Computed values

crystal & method & result \\
\hline
1L-PbI$_2$/ZrTe$_2$ interface & r2SCAN+rVV10 & energy per unit area to separate the interface into unrelaxed slabs 0.182 J/m2; sheet-to-surface distance 3.69 Å; WF of the contact 5.03 eV; shift of the vacuum level caused by the 2D overlayer -0.0954 eV \\
cubic NbO(100) grown on fcc Cu(110), coincidence cell 2 & r2SCAN+rVV10 & work of separation W$_{sep}$ 3.15 J/m2; shortest nearest-neighbor distance across the interface 2.15 Å; work function of NbO minus that of Cu -1.20 eV \\
Pm-3m BaZrO3(100) on P42/m PdS(001) & r2SCAN+rVV10 & work of separation W$_{sep}$ 1.21 J/m2; shortest nearest-neighbor distance across the interface 2.09 Å; interfacial dipole energy -1.22 eV \\
Pnma NiSi(011) on P-4m2 HgCdTe2(001) [zincblende (100)] & r2SCAN+rVV10 & shortest nearest-neighbor distance across the interface 2.47 Å; interfacial dipole energy 0.498 eV \\